Calculated properties

## CrV3 (Fm-3m)
LDA (VWN) results
remark: doubtful: it includes the strain energy of another functional's geometry
ΔE_mix vs. Im-3m V and Im-3m Cr: -40.07 meV per atom